Calculated properties

MgB (R-3m) / HISS / calculated band gap: 0.00 eV
Pt3ZrS2Se6 (P3m1, no. 156) / DFT (LDA) / density of states within about 0.4 eV of the Fermi level: 0.198 states/eV per atom
Ga3AlP2Sb2 (Pm), neutral P-on-Sb antisite (next to 4 Ga), 32-atom cell, from the pure elements / DFT (r2SCAN) / formation energy: -0.59 eV
Ge2Mg2Se2STe (Cm) / DFT-PBEsol / volume: 21.6 Å³/atom